First-principles data

Calculations on an isolated C⁰–Se⁰ atom pair (pair potential normalized to the Coulomb repulsion of the bare nuclei, lowest electronic state obtained) with scalar-relativistic r2SCAN (remark: not checked against measurements) yield a Coulomb screening factor for atoms 0.9 Å apart of 0.0173, a Coulomb screening factor for atoms 1 Å apart of 0.0108, a Coulomb screening factor for atoms 1.1 Å apart of 0.00590, a Coulomb screening factor for atoms 1.2 Å apart of 0.00238, a Coulomb screening factor for atoms 1.3 Å apart of -4.88e-05 and a Coulomb screening factor for atoms 1.4 Å apart of -0.00167.
Calculations on the gas-phase dissociative electron attachment e⁻ + allyl → C2H3⁻ + CH2 (parent molecule: allyl radical) with ωB97M-V//ωB97X-D3(BJ) (remark: not checked against measurements) yield a thermodynamic threshold (T = 0 K) of 4.64 eV.
With r2SCAN+rVV10, we obtain for the reaction B-N + H2 → B-H + H-N of one molecule with one B-N bond in amorphous sp²-bonded BN (at one 1.51 Å bond picked for a low transition state and for a low product, with the attacked B bonded to 3 N, and the leaving N to 3 B at angles of 105° and 135° to the bond, at the transition state) (remark: the glass is a bond-switching model; the highest of 3 saddles) a partial-Hessian imaginary frequency (remaining host atoms fixed) of 64 1/cm, a leaving-group distance d(B–N_lg) at the attacked B of 2.48 angstrom, a d(B–H) between the attacked atom and the attacking atom from the molecule of 1.52 angstrom, a r(attacking H···transferred H) of 0.80 angstrom and a distance between the leaving N and the transferred H of 2.69 angstrom.
Calculations on a Co atom (bonded to 7 C) of intact adsorbed CoCp(CO)2 on OH-terminated amorphous Al2O3 (7.2 OH nm⁻²) (adsorbate coverage of 0.90 per nm²) with HSE06 ΔSCF on r2SCAN+rVV10 geometries (remark: its lab check passed, but had no case like this; one small patch, and a learned potential made the glass; the surface is metastable, as it has a lower form; its calibration, in a metal, may not carry over; less sure for a transition metal in a compound) yield a Co 2p3/2 core-level binding energy (CLBE, from the surface's pre-adsorption vacuum level, aligned to one measured peak) of 786.63 eV.
Calculations on tricarbonyl(cycloheptatriene)molybdenum adsorbed on a full inhibitor layer of butanal (bound by butanal → C4H7O* + ½ H2; 5.6 per nm²) on clean (100) surface of TiN (1.78 nm² of surface per supercell) with transition-state theory on r2SCAN+rVV10 (remark: not checked against measurements; its electronic state is in doubt; with estimated vibrations) yield a log10(k_des/s⁻¹) for molecular desorption at 150 °C of 12.0.
With r2SCAN meta-GGA, we obtain for O trapped at a vacancy in Ir (Fm-3m, No. 225) (remark: not checked against measurements) a log₁₀ cv for 50% O trapping at 100 °C (cv in vacancies per host atom) of -28.1, a log₁₀ cv for 50% O trapping at 400 °C (cv in vacancies per host atom) of -16.0 and a log₁₀ cv for 50% O trapping at 800 °C (cv in vacancies per host atom) of -10.4.
Calculations on an As atom (bonded to 1 H at 1.52 Å, 2 Ga at 2.48 to 2.56 Å and 1 In at 2.67 Å; 1.1 Å into the In0.5Ga0.5As from the interface) in a stack of Al2O3/In0.5Ga0.5As(110) with HSE06 hybrid DFT (remark: one small model of the interface; the alloy is an ordered stand-in) yield a ground-state intrinsic atomic orbital charge q_IAO of As of -0.12 e.
Calculations on the reaction Ti(N(CH3)2)3* → Ti(N(CH3)2)2* + N(CH3)2* on Si-terminated TiSi(210) (axes b < c < a) with r2SCAN+rVV10//rev-vdW-DF2 (remark: this method puts whole depositions too far uphill) yield a reaction energy at infinite separation of the adsorbed species of 0.50 eV.
Calculations on SiH4 adsorbed on the amorphous InGaZnO4 surface carrying 6.9 OH per square nanometre (molecularly adsorbed at 0.86 per nm²) with RPBE-D3//r2SCAN+rVV10 (remark: not checked against measurements; one small patch, and a learned potential made the glass; the surface is metastable, as it has a lower form) yield an adsorption energy E_ads (negative = exothermic) of -0.33 eV.
Calculations on the gas-phase abstraction IrCl(CO)3 + H → Ir(CO)3 + HCl with transition-state theory with Eckart tunneling on PW6B95-D3(BJ)//ωB97X-D3(BJ) (remark: not checked against measurements; overstated, as the saddle lies below the reactants; strong spin-orbit coupling is left out) yield a log10 of the high-pressure-limit rate constant (cm³ molecule⁻¹ s⁻¹) at 100 °C of -8.7, a log10 of the high-pressure-limit rate constant (cm³ molecule⁻¹ s⁻¹) at 200 °C of -8.6, a log10 of the high-pressure-limit rate constant (cm³ molecule⁻¹ s⁻¹) at 300 °C of -8.7 and a log10 of the high-pressure-limit rate constant (cm³ molecule⁻¹ s⁻¹) at 400 °C of -8.8.
Calculations on the etch step (*O)2SiF2 + CH3F(g) → (*O)SiF3 + *OCH3 (CH3F breaking the Si-O back bond; once the site has reacted with 1 HF) on (101)-oriented α-cristobalite SiO2 with 4.9 single surface silanol groups per square nanometer (simulation box with 1.63 nm² in-plane area) with rev-vdW-DF2//r2SCAN+rVV10 (remark: not checked against measurements) yield an energy of adsorption before reaction (negative = favourable) of -0.43 eV and an E(product) − E(separated reactants) of -0.25 eV.
With r2SCAN meta-GGA, we obtain for gallium-doped Al0.67Sc0.33N, hexagonal BN-like polymorph with planarity enforced, 8.33% cation-site doping (wz (0001) in-plane lattice, ε∥ = +2%, 1 SQS, Al28Sc16Ga4N48) (remark: not checked against measurements) an a lattice parameter of 3.334 angstrom and a unit-cell parameter c of 4.447 angstrom.
Calculations on an Y-for-Si substitution in beta-Si3N4 (net magnetization 2 μB (q = +1), 1 μB (q = 0)) with r2SCAN meta-GGA (remark: it has rearranged away from the named sites; one charge would lose its carrier to a band; from an extrapolated curve; such barriers missed their lab check, and real ones can be far lower) yield a non-radiative hole-capture barrier by Marcus theory, starting from charge state 0 of 0.21 eV.
Calculations on a substitutional Sb impurity complexed with a substitutional Au impurity in Si (net magnetization 2 μB (q = 0), 1 μB (q = -1)) with r2SCAN meta-GGA (remark: the spin is unsure; such energies were too low in their lab check) yield a vertical luminescence energy for conduction-band electron capture, initial defect charge 0 of 0.09 eV, a vertical optical ionization energy, electron to the conduction band, initial charge state -1 of 0.33 eV, a vertical emission energy for radiative hole capture at charge state -1 of 0.44 eV and a vertical hole photoionization energy of the defect in charge state 0 of 0.68 eV.
Calculations on the reaction Al(CH3)(Cp)* → Al(Cp)* + CH3* on Al-terminated Al3Ta(110) with harmonic transition-state theory on r2SCAN+rVV10//rev-vdW-DF2 (remark: the same calculation in rev-vdW-DF2 missed its lab check on barriers) yield a lg(k_fwd/s⁻¹) at 200 °C of 7.3, a lg(k_fwd/s⁻¹) at 300 °C of 8.3, a lg(k_fwd/s⁻¹) at 400 °C of 9.0 and a 300 °C reverse rate constant per site at unit coverages, log10(k/s⁻¹) of 10.4.
With ωB97M-V//r2SCAN+rVV10, we obtain for the reaction C6H13S* → C6H12 + S* + H* at a full inhibitor layer of hexanethiol (bound by HexSH + OH* → C6H13S* + H2O; 4.2 per nm²) on amorphous HfO2 surface with an OH density of 6.7 nm⁻² (1.19 nm² of surface per supercell) (remark: r2SCAN+rVV10 missed its lab check on layers' densities and losses; one patch of a glass that a learned potential made) an energy barrier to reaction of 2.54 eV, a ΔE_rxn to the adsorbed products of 1.07 eV, a reaction energy including product desorption of 2.14 eV and an energy cost of desorbing the volatile by-product of 1.07 eV.
With r2SCAN+rVV10, we obtain for the band of the N-H stretch of hydrogen-bonded NH bonded to three Al (one mode per cell) at the reacting site after the step N-H* + HfCl4 → N-HfCl3* + HCl on saturated AlN(10-10) with one Al–NH2 bond per topmost Al and one N–H bond per topmost N (computational cell 0.9 nm² in area) (remark: noisy force constants; the product may have lower forms) a harmonic vibrational frequency of 3132 1/cm and a harmonic wavenumber ν̃ of the deuterated analogue (D instead of H) of 2289 1/cm.
Calculations on initially bare CoSi2(111), ending in a Si-Co-Si trilayer, after adsorbing 8.2 H per nm² (1.10 nm² cell) with r2SCAN+rVV10 yield a work function of 4.33 eV and a change in work function from the unmodified surface of -1.01 eV.
Calculations on the aqueous-phase oxidation of GeH3-SnH3 (a model cluster for GeSn) with H2O2 at the Ge-Sn bond (oxidation in a single elementary step, 1 molar etchant, 3 more waters included explicitly) with ωB97M-V/C-PCM//B3LYP-D4 (remark: this method missed its lab check) yield a Gibbs free energy of the reactant complex relative to the separated reactants at 25 °C of 42.2 kJ mol⁻¹, a ΔG‡ relative to separated reactants (Ge-O and Sn-O forming, Ge-Sn and O-O breaking, 25 °C) of 159.0 kJ mol⁻¹ and a Gibbs free energy of the product complex relative to the separated reactants at 25 °C of -297.7 kJ mol⁻¹.
With a collision-limit estimate on ωB97M(2)//PBE0-D3(BJ), we obtain for the gas-phase reaction AlMeCl2(NH3) → AlMeCl2 + NH3 (remark: not checked against measurements) a log10 k∞ (s⁻¹), upper bound, 200 °C of 2.7, a log10 k∞ (s⁻¹), upper bound, 300 °C of 5.2 and a log10 k∞ (s⁻¹), upper bound, 400 °C of 6.9.
With ωB97M-V/SMD//B3LYP-D4, we obtain for the aqueous oxidation of the Si-B bond of SiH2(OH)-BH3⁻ (a cluster model of boron-doped silicon) by H2O2 (oxidation in a single elementary step, 1 molar etchant, 3 more waters included explicitly) (remark: this method missed its lab check; B3LYP-D4 and ωB97M-V disagree, so the saddle may be misplaced; probably too high, as this functional overestimates saddles with a long O-O bond) a free energy of activation ΔG_act (25 °C, max. rise from reactants or any prior minimum) of 143.8 kJ mol⁻¹, a log₁₀(k_TST/s⁻¹) per bond (25 °C, [etchant] = 1 M) of -12.4 and a log_10 of the per-bond second-order Eyring rate constant (M⁻¹ s⁻¹) at 25 °C in the dilute limit of -12.4.
With detailed balance with unit sticking on rev-vdW-DF2, we obtain for WOCl4 adsorbed on W(110) (remark: this method missed its lab check on binding energies; some starts fell apart, so it may be short-lived) a common logarithm of the desorption rate coefficient k_des in s⁻¹ at 200 °C of -31.9, a common logarithm of the desorption rate coefficient k_des in s⁻¹ at 300 °C of -23.3 and a common logarithm of the desorption rate coefficient k_des in s⁻¹ at 400 °C of -17.2.
Calculations on the surface reaction SiF2CH3_ads → SiFCH3_ads + F_ads on CoSi(100), Co/Si termination with optB88-vdW//rev-vdW-DF2 (remark: not checked against measurements) yield a reaction energy at infinite separation of the adsorbed species of 0.53 eV.
With HSE06 hybrid DFT, we obtain for vacancy-compensated Ba-doped HfO2 (monoclinic, P21/c) with 6.25% Ba on cation sites and 3.12% vacancies on O sites (zero pressure, one Hf30Ba2O62 SQS) (remark: not checked against measurements) a pseudocubic lattice parameter, shortest axis of 5.150 angstrom, an intermediate axis length of the pseudocubic unit cell of 5.168 angstrom and a pseudocubic long-axis length of 5.382 angstrom.